Simulation summary

RPBE//rev-vdW-DF2 gives SiH2I2 adsorbed on C49 TiSi2(021) with Si termination (a < c < b setting) (remark: the same calculation in rev-vdW-DF2 missed its lab check) an E_ads (negative if bound) of 0.23 eV and an E_form (ref. HI(g), SiH4(g), H2(g)) of -1.00 eV.

transition-state theory on HSE06-D3(BJ)//r2SCAN+rVV10 with a ωB97M-V cluster correction gives the reaction Cl* + H* → HCl(g) (recombinative desorption) at the two atoms of one dimer (Ge-Cl and Ge-H) on otherwise H-covered Ge(001)-2×1, strained by −1.5% in its plane (2.48 nm² cell) (remark: r2SCAN+rVV10 missed its lab check on barriers; the products lie above the transition state) a common logarithm of the reaction rate constant over the barrier (s⁻¹) at T = 300 °C of -3.5, a common logarithm of the reaction rate constant over the barrier (s⁻¹) at T = 400 °C of -1.0 and a common logarithm of the reaction rate constant over the barrier (s⁻¹) at T = 500 °C of 0.9.

harmonic transition-state theory on optB88-vdW//rev-vdW-DF2 gives O atom transfer from adsorbed CO2 to the Si-terminated CoSi2(111) surface, leaving CO* (remark: the same calculation in rev-vdW-DF2 missed its lab check on barriers; the barrier may be too low, as DFT didn't follow the whole path) a log10(k_f/s⁻¹) at 200 °C of 6.8, a log10(k_f/s⁻¹) at 300 °C of 8.1, a log10(k_f/s⁻¹) at 400 °C of 9.0, a log10 of the reverse rate coefficient in s⁻¹ per surface site at 300 °C, for unit coverages of the reacting species of 4.2 and a log10 of the reaction probability per incident gas molecule at 300 °C of -3.4.

rev-vdW-DF2 with HSE06 band edges predicts that Y on Zn's site in ZnTe in F-43m (with the pure elements as reservoirs) (remark: not checked against measurements) has a midgap formation energy of -0.55 eV and a most stable charge state with the Fermi level at midgap of 1 e.

r2SCAN meta-GGA gives an O atom (bonded to 2 In and 1 Ga at 1.81 to 2.21 Å) in a-InGaZnO4 (low density, 4.75 g/cc) (undefected host, quenched structure no. 1) (remark: such values missed their lab check; a learned potential made the glass; the sign means little, as η is near 1) a NQCC C_Q for ¹⁷O of -5.67 MHz and an EFG tensor asymmetry of 0.91.

DFT (PBEsol) predicts that Al randomly substituted for Ni in cubic NiAl in Pm-3m (concentration 12% on the nickel sublattice, 6.1 per 100 sites overall) has a crystal density of 5.58 g/cc and a volumetric strain with respect to the ideal crystal with an equal number of sites (error bar of at least 0.5 percentage points) of 4.2 %.

transition-state theory on r2SCAN+rVV10 gives the reaction B-O + NH3 → B-NH2 + H-O of one molecule with one B-O bond in BPSG with an atomic ratio B:P:Si = 3:2:14 (modeled as Si28B6P4O75) (attack on B in one BO3 unit, breaking a representative 1.37 Å bond to the O that bridges 1 B and 1 Si at 138°) (remark: not checked against measurements; the glass is a bond-switching model; no tunnelling or back reaction) a decadic logarithm of the kinetic prefactor in s⁻¹ with the zero-point vibrational term at 900 °C of 14.0.

r2SCAN ΔSCF predicts that an O atom (neighbours Ga at 1.86 Å (which has 4 O), Zn at 2.01 Å (4 O), In at 2.11 Å (6 O)) in amorphous In-Ga-Zn-O (In:Ga:Zn = 2:2:1) (undefected host, quenched structure no. 2) (remark: not checked against measurements; a learned potential made the glass) has an O 1s XPS binding energy shift vs. the mean over O atoms in the defect-free film of -0.30 eV.

PBE0-D3(BJ)//ωB97X-D3(BJ) predicts that the gas-phase dissociative ionization e⁻ + Ru(C4H6)(CO) → Ru(C4H6) + CO⁺ + 2 e⁻ (ligand: butadiene) (remark: not checked against measurements) has a 0 K thermochemical limit for the reaction of 16.41 eV.

transition-state theory on r2SCAN+rVV10 gives the reaction SiH3Cl(g) → SiH2Cl* + H* (dissociative adsorption) at the two atoms of one dimer (bare Ge and bare Ge) on clean Si(001)-2×1 (2.36 nm² cell) (remark: this method missed its lab check on barriers) a log10 of the rate constant in s⁻¹ from the adsorbed state at 800 °C of 9.6 and a log10 of the rate constant in s⁻¹ from the adsorbed state at 1000 °C of 9.9.

r2SCAN with a full core hole gives an O atom (neighbours Ga at 1.88 Å (which has 4 O), Zn at 2.01 Å (4 O), In at 2.16 Å (5 O), In at 2.49 Å (7 O)) in amorphous In-Ga-Zn-O (In:Ga:Zn = 1:2:1) (melt-quench model no. 2, without defects, 1 eV smearing, energy calibration from the experimental ZnO peak position) (remark: not checked against measurements; a learned potential made the glass) a σ_peak (O K-edge absorption, 1st of 2 peaks) of 1.29 Mb and an O K-edge absorption cross section at the 2nd of 2 peaks of 0.33 Mb.

PBE0-D3(BJ) gives gaseous Zr(NEtMe)(OMe)3 a Zr-N bond length (central atom to ligand) of 2.056 angstrom, a Zr-O bond length (central atom to ligand) of 1.932 angstrom, an IAO atomic charge at the Zr center of 1.56 e and a q_Bader(Zr), central atom of 2.58 e.

ωB97M-V/SMD//B3LYP-D4 with 12 explicit outer waters gives the aqueous species Al(H3SiO4)(OH)(H2O)4⁺ (octahedral, singlet, ligand bound by 1 O, protonated at O ×3; ligand, in any protonation state: silicate) a total IAO charge of the explicit outer hydration shell of 0.29 e.

ωB97M-V//PBE0-D3(BJ) gives the gas-phase reaction PtCpMe3 → PtCpMe2 + Me (remark: not checked against measurements) a BDE at 298 K of 215.8 kJ mol⁻¹, a reaction Gibbs free energy at 298 K and 1 bar of 166 kJ mol⁻¹, a reaction Gibbs free energy at 500 K and 1 bar of 132 kJ mol⁻¹ and a reaction Gibbs free energy at 700 K and 1 bar of 98 kJ mol⁻¹.

r2SCAN on HSE06 geometries gives N_O–As_Si in quartz (SiO2) in P3_221 (charge -1, spin 1/2, about C1 symmetry, nucleus: O with 2 Si at 1.60 to 1.61 Å, 4.4 Å from the atom with the most spin) (remark: this charge is never the stable one) a ¹⁷O quadrupole coupling constant of -5.10 MHz and a Voronoi spin population of the atom of 0.007 electrons.

HSE06 + transition-state theory with r2SCAN prefactors predicts that oxygen vacancy (V_O) in amorphous indium gallium zinc oxide with In:Ga:Zn = 1:1:2 (162-atom supercell, sample 4) (remark: a learned potential made the glass; not checked against measurements; corrected for the glass's own relaxation) has a log10 D (cm²/s) at 100 °C, E_F at the CBM, with trapping in charge state 0 of -18.3, a log10 D (cm²/s) at 200 °C, E_F at the CBM, with trapping in charge state 0 of -14.8, a log10 D (cm²/s) at 300 °C, E_F at the CBM, with trapping in charge state 0 of -12.5 and a log10 D (cm²/s) at 400 °C, E_F at the CBM, with trapping in charge state 0 of -10.8.